Calculated properties

Task: estimate the HSE06 result for tetragonal Ga3 Os1 [#136] (at 6 GPa).
Answer: calculated smallest direct gap 1.496 eV

Q: What does HSE06 give for CsRbCd2As2 [P-3m1] (on the lattice of CsKCd2As2)?
A: The calculated smallest direct gap is 0.547 eV.

Task: estimate the r2SCAN50+SOC result for CdInGaSe2Te2 [C2].
Answer: calculated smallest direct gap 3.763 eV

Task: estimate the evGW0@PBEsol result for orthorhombic Ag1 H1 S1 [#39] (+1.5% biaxial strain in the (100) plane).
Answer: calculated smallest direct gap 3.948 eV

Task: estimate the PBEsol result for Pb6MgSe7 [I4/mmm].
Answer: calculated smallest direct gap 0.410 eV

Task: estimate the HSE06+D3(BJ) result for monoclinic Pt2 S6 Ti1 [#12].
Answer: calculated smallest direct gap 1.265 eV

Q: What does PBEsol give for trigonal Ge1 Mo1 Si1 [#153] (remark: doubtful: the gap is so narrow that the bands may be crossed or inverted)?
A: The calculated smallest direct gap is 0.407 eV.

Q: What does HISS give for orthorhombic In4 S4 Se1 Te1 [#44]?
A: The calculated smallest direct gap is 2.849 eV.